hydroxylated monoclinic HfO₂ (-111) facet with 2.3 terminal OH and 2.3 μ-OH groups per nm², surface Hf atom (bonded to 6 O, and to N of the adsorbate; 1.9 Å below the adsorbate-free surface's top heavy atom) beside intact adsorbed NF3, surface coverage 0.76 nm⁻²
functional: r2SCAN+rVV10
remark: at best metastable, as a reacted form is lower
length of the shortest hafnium–oxygen bond: 2.00 angstrom
largest bond length d(Hf–O): 2.24 angstrom
Hf–N bond length to the adsorbate: 2.71 angstrom